[RPBE] Al in No. 225, point defect Ti_Al (remark: the same calculation in PBEsol missed its lab check): diagonal component of the isotropic elastic dipole tensor, P11 = P22 = P33 (positive for lattice expansion) = -0.3 eV
[r²SCAN] diamond cubic Si in Fd-3m, Re on Si's site, in its lowest form at each charge: isotropic elastic dipole in charge state +1 with the Fermi level at the VBM (positive for lattice expansion) = 2.0 eV
[RPBE] face-centered cubic Ir, point defect Sn_Ir (remark: the same calculation in PBEsol missed its lab check): diagonal component of the isotropic elastic dipole tensor, P11 = P22 = P33 (positive for lattice expansion) = 11.0 eV
[r²SCAN] zinc-blende InP in No. 216, point defect Cu_In, in its lowest form at each charge: isotropic elastic dipole in charge state -2 with the Fermi level at the VBM (positive for lattice expansion) = -7.6 eV